Simulation summary

Compound; Space group; Case; Theory; Remark; Surface energy [J/m2]; experiment
(11-20) trigonal Co2NiCu surface; P3m1, no. 156; 4.9 Å film; DFT (r2SCAN); -; 2.4; -
(1 0 0) tetragonal YAg2GaAl surface; P4/nmm, no. 129; 6.2 Å film; DFT (r2SCAN); -; 1.3; -
(1 1 0) monoclinic Tl2TiCl2Br4 surface; C2/m, no. 12; 11.5 Å film; HISS+SOC; doubtful: it includes the strain energy of another functional's geometry; 0.0; -
Rb2CuVS4; Fddd; (010) surface, 16.6 Å film; hybrid DFT (HSE06); -; 0.3; -
(0 1 0) monoclinic Zr8N2O surface; C2/m, no. 12; 3.8 Å film; DFT (r2SCAN); -; 2.1; -
(0 1 0) orthorhombic Ga3NAsSb surface; Imm2, no. 44; 9.8 Å film; DFT (LDA); doubtful: it includes the strain energy of another functional's geometry; 0.4; -
(0 0 1) monoclinic Mg2Au2Ag3 surface; C2/m, no. 12; 12.9 Å film; DFT (r2SCAN); -; 1.1; -
(1 0 0) tetragonal BaMg2PtAu surface; I4mm, no. 107; 8.7 Å film; HSEsol; doubtful: it includes the strain energy of another functional's geometry; 0.9; -
(0 1 0) monoclinic NbMoAl6 surface; C2/m, no. 12; 5.8 Å film; SevenNet-0 (machine-learned potential); -; 1.4; -
(1 0 0) monoclinic PdAu2Sn6 surface; C2/m, no. 12; 15.1 Å film; vdW-DF-cx; doubtful: it includes the strain energy of another functional's geometry; 0.9; -
(11-20) rhombohedral K4HgP2 surface; R-3m, no. 166; 11.2 Å film; PET-OMat-S (machine-learned potential); -; 0.2; -
(0001) hexagonal Ta surface; P6_3/mmc, no. 194; 13.7 Å film; DFT (PBEsol); -; 3.7; Ta (bcc, Im-3m): mean surface energy = 2.8 J/m²
(11-20) rhombohedral MgSnO3 surface; R3c, no. 161; 7.9 Å film; DFT (r2SCAN); -; 1.8; -
MgPb2SSe2; P3m1; (11-20) surface, 8.2 Å film; DFT (r2SCAN); -; 0.3; -
SrZnF4; I41/a; (001) surface, 8.7 Å film; DFT (r2SCAN); -; 0.5; -
(11-20) rhombohedral LaYSeS surface; R3m, no. 160; 16.1 Å film; PET-OMat-S (machine-learned potential); -; 0.8; -
(0 1 0) orthorhombic Ba2PtSi surface; Amm2, no. 38; 10.1 Å film; DFT (PBEsol); -; 0.7; -
(11-20) rhombohedral Ag2CuAl2 surface; R3m, no. 160; 8.6 Å film; r²SCAN+rVV10; doubtful: it includes the strain energy of another functional's geometry; 1.3; -
Mg2V2O7; C2/m; (110) surface, 10.1 Å film; DFT (r2SCAN); -; 0.7; -
(10-10) hexagonal TaCrGe surface; P-62m, no. 189; 17.4 Å film; DFT (PBEsol); -; 2.7; -
(0 0 1) orthorhombic HfCrSi surface; Pnma, no. 62; 11.7 Å film; HISS; doubtful: it includes the strain energy of another functional's geometry; 3.1; -
(0 1 0) orthorhombic La2AlSi surface; Amm2, no. 38; 6.7 Å film; HISS+SOC; doubtful: it includes the strain energy of another functional's geometry; 1.2; -
NiCu3; Pmmn; (001) surface, 4.3 Å film; BEEF-vdW; doubtful: it includes the strain energy of another functional's geometry; 1.4; -
(11-20) rhombohedral Pb3Sn2STe4 surface; R3m, no. 160; 6.7 Å film; vdW-DF2; doubtful: it includes the strain energy of another functional's geometry; 0.4; -